With HISS, we obtain for an O vacancy plus added NH near the interface between amorphous HfO2 and the amorphous In2O3 beneath it (at a depth of 0.6 Å in amorphous In2O3 from interface 1) (remark: one site in one model; not checked against measurements) a binding energy of NH at the defect relative to a free NH radical (positive if bound), same charge +1 before and after of 3.06 eV, a binding energy of NH at the defect relative to a free NH radical (positive if bound), same charge 0 before and after of 4.15 eV and a BE w.r.t. free NH radical (E_F at amorphous In2O3 CB minimum, positive = bound) of 4.15 eV.